Simulation summary

| Formula | Space group | System | Functional | Remark | Result |
|---|---|---|---|---|---|
| RuAgO4 | I4_1/a | - | GGA-PBEsol | - | formation energy -0.6 eV per atom |
| ordered Hf0.25Zr0.75Sb0.5P0.5 | P3m1 | - | GGA-PBEsol | - | density of states within about 0.2 eV of the Fermi level 0.234 states/eV per atom; shear modulus (Hill average) 72.80 GPa; Young's modulus (Hill average) 183.2 GPa; elastic constant C11 186.7 GPa; elastic constant C12 82.96 GPa; elastic constant C13 98.71 GPa |
| Ba2PbF6 | Immm | (001) surface, 19.2 Å film | SOGGA | - | ionization potential 5.1 eV |
| NbRu6Al5 | C2/m | - | r²SCAN | - | lattice constant a 7.389 Å; lattice constant b 12.77 Å; lattice constant c 4.270 Å |
| Pd6Ag5Bi | Cmmm | - | GGA-PBEsol | - | volume 16 Å³ per atom |
| ZnPS3 | P-1 | 2D slab, 2 monolayers | rVV10 | - | electron affinity 3.8 eV |
| Mg2TiIn3S8 | R-3m | Ca substituting for Mg, 1 in 4 | GGA-PBEsol | - | lattice constant a 7.619 Å; lattice constant c 18.50 Å; mean distance from the doped site to its 4 nearest neighbours 2.605 Å; change in volume per atom 2.491 % |
| (1 0 0) Lu2Ni2In surface | P4/mbm | film 3.6 angstroms in thickness | r²SCAN | - | surface energy 1.5 J/m² |
| Co5Ni4Ag3 | Cm | - | MACE-MPA-0 (machine-learned potential) | - | elastic Debye temperature 313.1 K |
| YScC3N6 | Cm | - | BLYP | doubtful | hole mass (harmonic mean over directions) 1.377 m_e |
| PdAsS | P2_13 | - | HSE | - | density of states within about 0.4 eV of the Fermi level 0.357 states/eV per atom |
| IrCuAl2 | Cmme | Ga at the Al position (14-fold site), 1 of 24 replaced | SOGGA11 | - | density of states within about 0.4 eV of the Fermi level 0.093 states/eV per atom |
| MoIr2Co | Amm2 | Pt at the Ir position (site 2 of 3), 1 of 16 replaced | LDA | - | density of states within about 0.4 eV of the Fermi level 0.853 states/eV per atom; spin polarisation near the Fermi level 1.52 %; net spin moment of the cell 3.14 μB; largest spin moment on one atom 0.443 μB |
| La2PdZn | P21/m | - | rev-vdW-DF2 | - | density of states within about 0.2 eV of the Fermi level 0.918 states/eV per atom |
| (0 0 1) zirconium dodecaboride surface | Fm-3m | film 3.7 angstroms in thickness | optB88-vdW | - | density of states within about 0.2 eV of the Fermi level 0.505 states/eV per atom |
| TaNi7As2 | I4/mmm | neutral vacancy on the Ta sublattice, 50 atoms per supercell, pure elements as reference | r²SCAN | - | formation energy 2.0 eV |
| Sc2CuGa2 | P4/mbm | neutral Sc-on-Ga antisite, 30-atom cell | HSEsol | - | density of states within about 0.4 eV of the Fermi level 0.452 states/eV per atom |
| (11-20) RbPbTlBr6 surface | P312 | film 7.5 angstroms in thickness | mBEEF | - | calculated band gap 2.1 eV |
| (1 1 0) Ti2NiAu surface | P4mm | film 11.1 angstroms in thickness | GGA-PBEsol | - | work function 4.5 eV |
| (1 1 0) Cs2TaBr6 surface | Fm-3m | film 11.3 angstroms in thickness | GGA-PBEsol | - | calculated band gap 0.0 eV |
| ordered Ti2Mo0.5W0.5Cr3 | I4/mmm | - | BEEF-vdW | - | calculated band gap 0.0 eV |
| ScAl2 | Cmmm | neutral vacancy on the Al sublattice, supercell size: 72 atoms | HSE | - | density of states within about 0.4 eV of the Fermi level 0.331 states/eV per atom |
| (0 0 1) Ca2BiF surface | P2_1/c | film 10.3 angstroms in thickness | GGA-PBEsol | - | ionization potential 4.1 eV |
| La5Rh2Au | Fmmm | neutral Au-on-La antisite (site 1 of 3), 32 atoms per supercell, pure elements as reference | r²SCAN | - | formation energy -1.7 eV |